{"formula": "(100) AgIn surface", "sg": "No. 12", "case": "14.4 Å thick film", "xc": "rev-vdW-DF2", "remark": "doubtful: it includes the strain energy of another functional's geometry", "surface energy [J/m2]": 0.65}